Calculated properties

r2SCAN+rVV10 predicts that a loss peak (mostly the N-H stretch of weakly hydrogen-bonded NH bonded to three Al) in the infrared difference spectrum (after less before, reacting groups only, field normal to the surface, 20 cm-1 line width) of the step N-H* + HfCl4 → N-HfCl3* + HCl on AlN(10-10), with one NH2 on each top Al and one H on each top N (0.9 nm² cell) (remark: noisy force constants; the product may have lower forms) has a harmonic vibrational frequency of 3291 cm^-1.
PBEsol gives the band of the rock of CH3 bonded to N (mixed with the rock of CH3 bonded to C; the lower in wavenumber of 2 such; 5 modes per cell) at the reacting site after the step N-H* + Hf(NEtMe)4 → N-Hf(NEtMe)3* + HNEtMe on NH2-terminated α-cristobalite SiO2(101) (4.9 NH2/nm²) (cell covering 1.6 square nanometres) (remark: such values missed their lab check in r2SCAN+rVV10; one of several forms of this termination; the product may have lower forms) a harmonic vibrational frequency (intensity-weighted average) of 1062 cm^-1.
r2SCAN+rVV10 predicts that a loss peak (mostly the Si-H stretch of SiH2 bonded to Cl and Si) in the infrared difference spectrum (after less before, reacting groups only, field normal to the surface, 20 cm-1 line width) of the step SiH2Cl* → SiH* + HCl(g) (at two bonded surface atoms (Si-SiH2Cl and Si-H)) on otherwise H-covered Si(110) (1.3 nm² cell) (remark: the product may have lower forms) has a harmonic vibrational frequency of 2210 cm^-1.
PBEsol at r2SCAN's lattice gives the H–Cl complex (H_i–Cl_C) in 4H-SiC (4H polytype, charge 0, Cs symmetry, local vibrational mode: the 2nd highest of 3, a bend or wag of H across its bond to Si) a harmonic frequency of 1386 cm^-1.
ωB97X-D3(BJ) predicts that gaseous TiOCl⁺ (singlet, cation of: chlorooxotitanium) has a harmonic frequency ω_1 (of 3 modes, lowest first) of 238 cm^-1, a harmonic frequency ω_2 (of 3 modes, lowest first) of 544 cm^-1 and a harmonic frequency ω_3 (of 3 modes, lowest first) of 1200 cm^-1.
RPBE at r2SCAN's lattice predicts that C on O's site next to C on O's site in beta-Ga2O3 (C2/m) (charge -1, at a 3-fold site of O, Ci but nearly C2h symmetry, local vibrational mode: the only one, mainly a stretch of C-C) (remark: its lab check passed, but had no case like this) has a harmonic frequency of 1120 cm^-1.
rev-vdW-DF2 predicts that the band of the bend of OH bonded to two Al (the 4th highest in wavenumber of 5 such; one mode per cell) at the reacting site after the step O-H* + MoCl5 → O-MoCl4* + HCl on hydroxylated α-Al2O3(0001) (15.3 bridging OH/nm²) (cell covering 1.4 square nanometres) (remark: such values missed their lab check in r2SCAN+rVV10; the product may have lower forms) has a harmonic vibrational frequency of 822 cm^-1.
r2SCAN+rVV10 gives the band of the bend of NH bonded to C and Hf (mixed with the bend of CH bonded to two C; C-C stretch of CH bonded to two C; the higher in wavenumber of 2 such; one mode per cell) at the reacting site after the step OH* + aniline → NHPh* + H2O on OH-covered monoclinic HfO2(-111) (2.3 terminal OH nm⁻², 2.3 bridging OH nm⁻²) (cell covering 1.3 square nanometres) (remark: such values missed their lab check in r2SCAN+rVV10; the product may have lower forms) a harmonic vibrational frequency of 1210 cm^-1 and a vibrational wavenumber in the harmonic approximation with hydrogen exchanged for deuterium of 962 cm^-1.
ωB97X-D3(BJ) gives gaseous NClBr2 (name: dibromochloroamine) a harmonic frequency ω_1 (of 6 modes, lowest first) of 178 cm^-1, a harmonic frequency ω_2 (of 6 modes, lowest first) of 214 cm^-1, a harmonic frequency ω_3 (of 6 modes, lowest first) of 291 cm^-1, a harmonic frequency ω_4 (of 6 modes, lowest first) of 487 cm^-1, a harmonic frequency ω_5 (of 6 modes, lowest first) of 699 cm^-1 and a harmonic frequency ω_6 (of 6 modes, lowest first) of 744 cm^-1.
PBEsol predicts that the H–Si complex (H_i–Si_B) in hexagonal BN (at the measured lattice, charge 0, C3v symmetry, local vibrational mode: the only one, mainly a stretch of Si-H) has a harmonic frequency of 2413 cm^-1.
r2SCAN predicts that the H–O complex (H_i–O_F) in CaF2 (Fm-3m, No. 225) (charge 0, C3v symmetry, local vibrational mode: the highest of 2, mainly a stretch of O-H) has a harmonic frequency of 3743 cm^-1, a harmonic LVM frequency ω after D-for-H substitution at the defect of 2727 cm^-1 and a harmonic wavenumber after ¹⁶O → ¹⁸O isotopic substitution of the defect's oxygen of 3730 cm^-1.
r2SCAN+rVV10 predicts that the band of the antisymmetric N-H stretch of weakly hydrogen-bonded NH2 bonded to Si (2 modes per cell) at the reacting site before the step N-H* + SiMe3Cl → N-SiMe2Cl* + CH4 on β-Si3N4(0001) with 6.0 NH2 and 6.0 NH per nm² (1.5 nm² cell) (remark: such values missed their lab check in r2SCAN+rVV10) has a harmonic vibrational frequency (intensity-weighted average) of 3600 cm^-1 and a vibrational wavenumber in the harmonic approximation with hydrogen exchanged for deuterium of 2654 cm^-1.
RPBE at r2SCAN's lattice predicts that C on O's site in HfZrO4 (Pc) (polar orthorhombic phase, Hf and Zr in alternate (001) planes, charge +2, at a 4-fold site of O, C1 symmetry, local vibrational mode: the highest of 2, mainly a stretch of O-C) (remark: its lab check passed, but had no case like this) has a harmonic frequency of 854 cm^-1.
RPBE at r2SCAN's lattice predicts that the O–H complex (O_i–H_i) in zinc-blende Si0.5Ge0.5 (an ordered alloy, charge +1, C1 symmetry, local vibrational mode: the 2nd highest of 5 found about its light atoms, a bend or wag of H across its bond to O) (remark: further local modes may be missing) has an ω_harm (64-site cell, 1 k-point) of 1057 cm^-1.
ωB97X-D3(BJ) predicts that gaseous FeO2⁺ (quartet, rearranged, cation of: iron dioxide) (remark: lacks the spin-orbit correction) has a harmonic frequency ω_1 (of 3 modes, lowest first) of 360 cm^-1, a harmonic frequency ω_2 (of 3 modes, lowest first) of 502 cm^-1 and a harmonic frequency ω_3 (of 3 modes, lowest first) of 1270 cm^-1.
ωB97X-D3(BJ) gives gaseous TiO(OH)⁺ (singlet, cation of: hydroxooxotitanium) a harmonic frequency ω_1 (of 6 modes, lowest first) of 283 cm^-1, a harmonic frequency ω_2 (of 6 modes, lowest first) of 598 cm^-1, a harmonic frequency ω_3 (of 6 modes, lowest first) of 625 cm^-1, a harmonic frequency ω_4 (of 6 modes, lowest first) of 879 cm^-1, a harmonic frequency ω_5 (of 6 modes, lowest first) of 1188 cm^-1 and a harmonic frequency ω_6 (of 6 modes, lowest first) of 3824 cm^-1.
RPBE gives the H–F complex (H_i–F_S) in molybdenite (MoS2) (P6_3/mmc, No. 194) (2H polytype, at the measured lattice, charge 0, Cs symmetry, local vibrational mode: the 2nd highest of 3) a harmonic frequency of 779 cm^-1.
rev-vdW-DF2 gives the band of the antisymmetric C-H stretch of CH3 bonded to N (the lower in wavenumber of 2 such; 9 modes per cell) at the reacting site after the step Ge-H* + Hf(NMe2)4 → Ge-Hf(NMe2)3* + HNMe2 on Ge(100)-(2×1), with one H on each dimer atom (1.3 nm² cell) (remark: the product may have lower forms) a harmonic vibrational frequency (intensity-weighted average) of 2908 cm^-1.
PBEsol at r2SCAN's lattice gives the N–N complex (N_O–N_O) in Si2N2O (Cmc2_1, No. 36) (charge +2, C1 but nearly Cs symmetry, local vibrational mode: the highest of 2, mainly a stretch of N-N) (remark: its lab check passed, but had no case like this) a harmonic frequency of 1353 cm^-1.
PBEsol at r2SCAN's lattice predicts that the H–N complex (H_i–N_O) in HfSiO4 (I4_1/amd, No. 141) (charge +2, C1 symmetry, local vibrational mode: the 3rd highest of 4, an asymmetric O-N-Si stretch, in a phonon gap) (remark: its lab check passed, but had no case like this) has a harmonic frequency of 831 cm^-1.
RPBE at r2SCAN's lattice gives interstitial H next to interstitial H in wurtzite GaN (P63mc) (charge 0, C3v symmetry, local vibrational mode: the 3rd highest of 3, mainly a rattling of the whole H2 molecule) a harmonic frequency of 882 cm^-1.
PBEsol at r2SCAN's lattice predicts that N in an interstitial position in ZnGaInO4 (P2/m, No. 10) (Ga and Zn ordered in rows, charge 0, C1 but nearly Cs symmetry, local vibrational mode: the 2nd highest of 2, an asymmetric Ga-N-In stretch) (remark: its lab check passed, but had no case like this) has a harmonic frequency of 734 cm^-1.
r2SCAN+rVV10 predicts that the band of the bend of OH bonded to three Ru (2 modes per cell) at the reacting site after the step H2O → OH* + H* (H2O dissociates at a bond to H) on pristine Ru(0001) (cell covering 1.0 square nanometres) (remark: such values missed their lab check in r2SCAN+rVV10; the product may have lower forms) has a harmonic vibrational frequency (intensity-weighted average) of 467 cm^-1 and a vibrational wavenumber in the harmonic approximation with hydrogen exchanged for deuterium of 378 cm^-1.
ωB97X-D3(BJ) gives gaseous SbF2Cl⁺ (doublet, cation of: chlorodifluoroantimony) a harmonic frequency ω_1 (of 6 modes, lowest first) of 133 cm^-1, a harmonic frequency ω_2 (of 6 modes, lowest first) of 166 cm^-1, a harmonic frequency ω_3 (of 6 modes, lowest first) of 197 cm^-1, a harmonic frequency ω_4 (of 6 modes, lowest first) of 405 cm^-1, a harmonic frequency ω_5 (of 6 modes, lowest first) of 715 cm^-1 and a harmonic frequency ω_6 (of 6 modes, lowest first) of 722 cm^-1.